## carbon dioxide in Pbcn, under an applied pressure of 2 GPa
r2SCAN+D3(BJ) results
lowest zone-centre optic mode frequency (negative when imaginary): -36.30 cm^-1

## AlB2-type NbB2 in P6/mmm, +2.4% biaxial strain in the (10-10) plane
LDA results
near-Fermi-level density of states (DOS, window half-width ≈ 0.2 eV): 0.356 states/eV per atom
mean Fermi speed: 7.939 10⁵ m/s
elastic strain energy: 21.01 meV atom⁻¹
mean in-plane normal stress in the tension-positive convention: 14.95 GPa

## Ru2Ir9Co in P4/mmm
r²SCAN results
near-Fermi-level density of states (DOS, window half-width ≈ 0.4 eV): 0.898 states/eV per atom
spin polarization ratio near the Fermi energy: -2.41 %

## HfFe4Al8 in I4/mmm
r²SCAN results
near-Fermi-level density of states (DOS, window half-width ≈ 0.4 eV): 0.433 states/eV per atom
spin polarization ratio near the Fermi energy: -23.22 %
largest local magnetic moment (spin contribution): 1.847 Bohr magnetons